First-principles data

We ran hybrid DFT (HSE06) on the (100) face of scandium ruthenium nickel silicide ScRuNiSi2 [I-4m2] (11.5 Å film) and found that its calculated bandgap energy is 0.00 eV.

We ran PET-OMat-S (machine-learned potential) on the (11-20) face of Co-Pd-Ni compound Co3PdNi2 [P-6m2] (7.6 Å film) and found that its surface energy γ is 2.06 J m-2.